DFT results

amorphous InGaZnO4 of low density (4.75 g/cm³), O atom (neighbours Ga at 1.86 Å (which has 4 O), Ga at 1.87 Å (3 O), Ga at 1.94 Å (4 O); 3.0 Å from the defect) at an O vacancy (charge +1; the missing O was bonded to 1 Ga and 2 Zn; nearest metals Ga at 1.8 Å, Zn at 2.6 Å, Zn at 2.8 Å, In at 3.0 Å and Ga at 3.7 Å) by LAK on r2SCAN geometries (remark: not checked against measurements; a learned potential made the glass; this form is never the stable one in HSE06) -> one-third of the trace of the ¹⁷O hyperfine tensor -47.7 MHz, smallest-magnitude principal component of the oxygen-17 hyperfine interaction -36.1 MHz, ¹⁷O hyperfine principal value (intermediate in magnitude) -36.4 MHz, ¹⁷O hyperfine principal value (largest in magnitude) -70.8 MHz
amorphous indium-zinc oxide (1:5 In:Zn), O atom (neighbours Zn at 1.91 Å (which has 4 O), Zn at 1.92 Å (4 O), Zn at 1.92 Å (4 O); 2.51 Å from the defect) with the most spin in its sphere at interstitial H (charge 0; as H on metal; nearest metals Zn at 1.7 Å, Zn at 1.8 Å, Zn at 2.1 Å, Zn at 3.0 Å and Zn at 3.1 Å) by DFT-r2SCAN (remark: a learned potential made the glass; the structure isn't a minimum in HSE06; this form is never the stable one in HSE06) -> one-third of the trace of the ¹⁷O hyperfine tensor -22.3 MHz, smallest-magnitude principal component of the oxygen-17 hyperfine interaction 3.3 MHz, ¹⁷O hyperfine principal value (intermediate in magnitude) 3.7 MHz, ¹⁷O hyperfine principal value (largest in magnitude) -73.9 MHz
amorphous gallium-zinc oxide (1:1 Ga:Zn), O atom (neighbours Ga at 1.82 Å (which has 4 O), Zn at 1.88 Å (4 O), Zn at 1.93 Å (4 O); 2.53 Å from the defect) at an O vacancy holding two H (charge +1; as two H on metals; the missing O was bonded to 2 Ga and 1 Zn; nearest metals Ga at 2.0 Å, Zn at 2.0 Å, Ga at 2.4 Å, Zn at 3.1 Å and Ga at 3.2 Å) by DFT-r2SCAN (remark: a learned potential made the glass; the structure isn't a minimum in HSE06; this form is never the stable one in HSE06) -> one-third of the trace of the ¹⁷O hyperfine tensor -24.2 MHz, smallest-magnitude principal component of the oxygen-17 hyperfine interaction -11.1 MHz, ¹⁷O hyperfine principal value (intermediate in magnitude) -11.5 MHz, ¹⁷O hyperfine principal value (largest in magnitude) -50.0 MHz
amorphous Ga2O3, O atom (neighbours Ga at 1.85 Å (which has 3 O), Ga at 1.89 Å (5 O), Ga at 1.99 Å (5 O); 5.03 Å from the defect) at an O vacancy holding two H (charge +1; as one H on metal and a hydroxyl; the missing O was bonded to 3 Ga; nearest metals Ga at 2.0 Å, Ga at 2.2 Å, Ga at 2.6 Å, Ga at 2.7 Å and Ga at 2.9 Å) by LAK on r2SCAN geometries (remark: not checked against measurements; a learned potential made the glass; this form is never the stable one in HSE06) -> one-third of the trace of the ¹⁷O hyperfine tensor -67.2 MHz, smallest-magnitude principal component of the oxygen-17 hyperfine interaction -57.2 MHz, ¹⁷O hyperfine principal value (intermediate in magnitude) -57.9 MHz, ¹⁷O hyperfine principal value (largest in magnitude) -86.5 MHz
amorphous gallium-zinc oxide (5:1 Ga:Zn), O atom (neighbours Ga at 1.83 Å (which has 4 O), Ga at 1.84 Å (5 O), Zn at 1.96 Å (4 O); 2.4 Å from the defect) at interstitial H (charge 0; as H on metal; nearest metals Zn at 1.9 Å, Ga at 2.2 Å, Ga at 2.8 Å, Ga at 2.9 Å and Ga at 3.0 Å) by DFT-r2SCAN (remark: a learned potential made the glass; this form is never the stable one in HSE06) -> one-third of the trace of the ¹⁷O hyperfine tensor -15.4 MHz, smallest-magnitude principal component of the oxygen-17 hyperfine interaction -2.5 MHz, ¹⁷O hyperfine principal value (intermediate in magnitude) -2.8 MHz, ¹⁷O hyperfine principal value (largest in magnitude) -41.1 MHz
amorphous 1:1:2 indium-gallium-zinc oxide, O atom (neighbours Ga at 1.87 Å (which has 4 O), Zn at 1.93 Å (4 O), In at 2.06 Å (3 O); 3.46 Å from the defect) at an O vacancy (charge +1; the missing O was bonded to 1 In, 1 Ga and 2 Zn; nearest metals In at 1.8 Å, Zn at 2.4 Å, Zn at 2.4 Å, Ga at 2.7 Å and Zn at 3.4 Å) by DFT-r2SCAN (remark: not checked against measurements; a learned potential made the glass; this form is never the stable one in HSE06) -> one-third of the trace of the ¹⁷O hyperfine tensor -32.3 MHz, smallest-magnitude principal component of the oxygen-17 hyperfine interaction -20.2 MHz, ¹⁷O hyperfine principal value (intermediate in magnitude) -20.4 MHz, ¹⁷O hyperfine principal value (largest in magnitude) -56.5 MHz
amorphous 1:2:1 indium-gallium-zinc oxide, O atom (neighbours Zn at 1.97 Å (which has 4 O), In at 2.15 Å (4 O), In at 2.23 Å (6 O), Ga at 2.28 Å (5 O); 2.28 Å from the defect) at an O vacancy (charge +1; the missing O was bonded to 1 In and 2 Zn; nearest metals Zn at 1.8 Å, In at 1.8 Å, Zn at 1.9 Å, Ga at 3.5 Å and Ga at 3.7 Å) by DFT-r2SCAN (remark: not checked against measurements; a learned potential made the glass; this form is never the stable one in HSE06) -> one-third of the trace of the ¹⁷O hyperfine tensor -87.0 MHz, smallest-magnitude principal component of the oxygen-17 hyperfine interaction -71.0 MHz, ¹⁷O hyperfine principal value (intermediate in magnitude) -72.0 MHz, ¹⁷O hyperfine principal value (largest in magnitude) -119 MHz
amorphous In-Ga-Zn oxide (In:Ga:Zn = 2:3:1), O atom (neighbours Ga at 1.85 Å (which has 4 O), Zn at 2.05 Å (5 O), In at 2.24 Å (6 O); 3.04 Å from the defect) at an O vacancy (charge +1; the missing O was bonded to 1 In and 2 Ga; nearest metals Ga at 1.7 Å, In at 2.1 Å, Ga at 2.3 Å, Ga at 3.2 Å and Ga at 3.7 Å) by HSE06 on r2SCAN geometries (remark: not checked against measurements; a learned potential made the glass; this form is never the stable one in HSE06) -> one-third of the trace of the ¹⁷O hyperfine tensor -53.5 MHz, smallest-magnitude principal component of the oxygen-17 hyperfine interaction -45.0 MHz, ¹⁷O hyperfine principal value (intermediate in magnitude) -45.2 MHz, ¹⁷O hyperfine principal value (largest in magnitude) -70.4 MHz
amorphous 1:3:6 indium-gallium-zinc oxide, O atom (neighbours Ga at 1.87 Å (which has 3 O), Zn at 1.89 Å (3 O), Zn at 1.91 Å (4 O); 2.96 Å from the defect) at an O vacancy (charge +1; the missing O was bonded to 1 Ga and 3 Zn; nearest metals Zn at 1.8 Å, Ga at 1.8 Å, Zn at 2.4 Å, Zn at 2.7 Å and Zn at 3.3 Å) by LAK on r2SCAN geometries (remark: not checked against measurements; a learned potential made the glass; this form is never the stable one in HSE06) -> one-third of the trace of the ¹⁷O hyperfine tensor -52.3 MHz, smallest-magnitude principal component of the oxygen-17 hyperfine interaction -43.5 MHz, ¹⁷O hyperfine principal value (intermediate in magnitude) -43.6 MHz, ¹⁷O hyperfine principal value (largest in magnitude) -70.0 MHz
amorphous indium-zinc oxide (1:3 In:Zn), O atom (neighbours Zn at 1.94 Å (which has 4 O), Zn at 1.96 Å (3 O), In at 2.20 Å (5 O), Zn at 2.21 Å (5 O); 2.81 Å from the defect) at an O vacancy (charge +1; the missing O was bonded to 1 In and 3 Zn; nearest metals Zn at 1.9 Å, Zn at 2.0 Å, Zn at 2.1 Å, In at 2.2 Å and Zn at 3.1 Å) by DFT-r2SCAN (remark: not checked against measurements; a learned potential made the glass; it may ionize in a larger cell; this form is never the stable one in HSE06) -> one-third of the trace of the ¹⁷O hyperfine tensor -45.9 MHz, smallest-magnitude principal component of the oxygen-17 hyperfine interaction -35.7 MHz, ¹⁷O hyperfine principal value (intermediate in magnitude) -35.9 MHz, ¹⁷O hyperfine principal value (largest in magnitude) -66.2 MHz
amorphous 1:3:2 indium-gallium-zinc oxide, O atom (neighbours Ga at 1.92 Å (which has 3 O), Zn at 2.01 Å (5 O), Zn at 2.07 Å (4 O), In at 2.26 Å (6 O); 3.02 Å from the defect) at an O vacancy holding one H (charge 0; as H on metal; the missing O was bonded to 1 In, 1 Ga and 1 Zn; nearest metals Zn at 1.8 Å, Ga at 1.8 Å, In at 2.5 Å, Ga at 3.1 Å and Zn at 3.2 Å) by HSE06 on r2SCAN geometries (remark: not checked against measurements; a learned potential made the glass; this form is never the stable one in HSE06) -> one-third of the trace of the ¹⁷O hyperfine tensor -59.8 MHz, smallest-magnitude principal component of the oxygen-17 hyperfine interaction -49.3 MHz, ¹⁷O hyperfine principal value (intermediate in magnitude) -49.6 MHz, ¹⁷O hyperfine principal value (largest in magnitude) -80.5 MHz
amorphous 2:1:3 indium-gallium-zinc oxide, O atom (neighbours Zn at 1.99 Å (which has 4 O), In at 2.17 Å (5 O), In at 2.17 Å (6 O), In at 2.22 Å (4 O); 2.69 Å from the defect) at an O vacancy holding one H (charge 0; as H on metal; the missing O was bonded to 3 In and 1 Zn; nearest metals In at 2.0 Å, In at 2.1 Å, Zn at 2.4 Å, Zn at 3.2 Å and Zn at 3.2 Å) by HSE06 on r2SCAN geometries (remark: not checked against measurements; a learned potential made the glass; it may ionize in a larger cell; this form is never the stable one in HSE06) -> one-third of the trace of the ¹⁷O hyperfine tensor -107 MHz, smallest-magnitude principal component of the oxygen-17 hyperfine interaction -94.0 MHz, ¹⁷O hyperfine principal value (intermediate in magnitude) -95.0 MHz, ¹⁷O hyperfine principal value (largest in magnitude) -131 MHz
amorphous indium-zinc oxide (1:1 In:Zn), O atom (neighbours Zn at 1.94 Å (which has 4 O), In at 2.05 Å (4 O), In at 2.15 Å (6 O), Zn at 2.42 Å (5 O); 2.96 Å from the defect) at an O vacancy (charge +1; the missing O was bonded to 3 In; nearest metals In at 2.2 Å, In at 2.2 Å, In at 2.4 Å, Zn at 3.2 Å and Zn at 3.4 Å) by HSE06 on r2SCAN geometries (remark: not checked against measurements; a learned potential made the glass; it may ionize in a larger cell; this form is never the stable one in HSE06) -> one-third of the trace of the ¹⁷O hyperfine tensor -59.3 MHz, smallest-magnitude principal component of the oxygen-17 hyperfine interaction -49.9 MHz, ¹⁷O hyperfine principal value (intermediate in magnitude) -50.1 MHz, ¹⁷O hyperfine principal value (largest in magnitude) -78.0 MHz
amorphous gallium-zinc oxide (2:1 Ga:Zn), O atom (neighbours Ga at 1.80 Å (which has 4 O), Zn at 1.92 Å (4 O), Zn at 1.97 Å (5 O); H at 2.25 Å; 2.24 Å from the defect) at an O vacancy holding two H (charge +1; as two H on metals; the missing O was bonded to 2 Ga and 2 Zn; nearest metals Ga at 2.2 Å, Zn at 2.4 Å, Ga at 2.4 Å, Zn at 2.6 Å and Ga at 3.6 Å) by LAK on r2SCAN geometries (remark: a learned potential made the glass; this form is never the stable one in HSE06) -> one-third of the trace of the ¹⁷O hyperfine tensor -44.9 MHz, smallest-magnitude principal component of the oxygen-17 hyperfine interaction -26.0 MHz, ¹⁷O hyperfine principal value (intermediate in magnitude) -26.3 MHz, ¹⁷O hyperfine principal value (largest in magnitude) -82.6 MHz
amorphous indium-gallium oxide (1:5 In:Ga), O atom (neighbours Ga at 1.86 Å (which has 3 O), Ga at 1.90 Å (4 O), Ga at 1.92 Å (4 O); 2.14 Å from the defect) at an O vacancy (charge +1; the missing O was bonded to 1 In and 2 Ga; nearest metals Ga at 1.7 Å, In at 1.9 Å, Ga at 2.3 Å, Ga at 3.2 Å and Ga at 3.4 Å) by LAK on r2SCAN geometries (remark: not checked against measurements; a learned potential made the glass; this form is never the stable one in HSE06) -> one-third of the trace of the ¹⁷O hyperfine tensor -72.0 MHz, smallest-magnitude principal component of the oxygen-17 hyperfine interaction -60.2 MHz, ¹⁷O hyperfine principal value (intermediate in magnitude) -60.4 MHz, ¹⁷O hyperfine principal value (largest in magnitude) -95.4 MHz